Computed values

PET-OMat-S (machine-learned potential) run on InGaN2 in R3m, +1% uniaxial strain along [0001] finished: strain energy per atom = 1.095 meV per atom, uniaxial stress (tension positive) = 2.581 GPa
MACE-MPA-0 (machine-learned potential) run on Hf₂VN₃ (hafnium vanadium nitride) in P2/m, #10, +2.4% (001) biaxial strain finished: strain energy per atom = 15.38 meV per atom, half-trace of the in-plane stress tensor (compression negative) = 9.261 GPa
GGA-PBE run on Ba₂SnTiO₆ (barium tin titanium oxide) in Fm-3m, #225, +2% equibiaxial strain in (001), other strain components zero finished: strain energy per atom = 10.78 meV per atom, half-trace of the in-plane stress tensor (compression negative) = 6.248 GPa
PBE+D3(BJ) run on CsLuS₂O₈ in C2/m, #12, +1.5% equibiaxial strain in (100), other strain components zero finished: strain energy per atom = 1.735 meV per atom, half-trace of the in-plane stress tensor (compression negative) = 0.903 GPa
GGA-PBEsol run on Hf₂ZrTiO₈ (hafnium zirconium titanium oxide) in Pm, #6, +1.6% uniaxial deformation along [010] finished: strain energy per atom = 1.658 meV per atom, uniaxial stress (tension positive) = 3.234 GPa
GGA-PBE run on Sc₃BSn in Pm-3m, #221, +1% uniaxial deformation along [111] finished: strain energy per atom = 0.867 meV per atom, uniaxial stress (tension positive) = 1.431 GPa
MACE-MPA-0 (machine-learned potential) run on hcp Cu in P63/mmc, +3% biaxial strain in the (11-20) plane finished: strain energy per atom = 13.89 meV per atom, half-trace of the in-plane stress tensor (compression negative) = 6.125 GPa
SevenNet-l3i5 (machine-learned potential) run on tantalum pentoxide in Cmmm, #65, +1.6% uniaxial deformation along [010] finished: strain energy per atom = 2.676 meV per atom, uniaxial stress (tension positive) = 3.732 GPa
PET-OMat-S (machine-learned potential) run on Ba2FeNbO6 in P4/mmm, -3% biaxial strain in the (110) plane (remark: not the ground state) finished: strain energy per atom = 23.03 meV per atom, half-trace of the in-plane stress tensor (compression negative) = -9.240 GPa
PET-OMat-S (machine-learned potential) run on TaWMo intermetallic in Fmm2, #42, +1.6% (001) biaxial strain finished: strain energy per atom = 8.892 meV per atom, half-trace of the in-plane stress tensor (compression negative) = 5.239 GPa
MACE-MPA-0 (machine-learned potential) run on AuGa₃ intermetallic in Amm2, #38, +1.5% shear deformation between [010] and [100] finished: strain energy per atom = 0.092 meV per atom, shear component of the stress tensor = 0.103 GPa
GGA-PBEsol run on CuAu-ordered GaP₀.₅As₀.₅, +1% (100) biaxial strain finished: strain energy per atom = 1.851 meV per atom, half-trace of the in-plane stress tensor (compression negative) = 1.631 GPa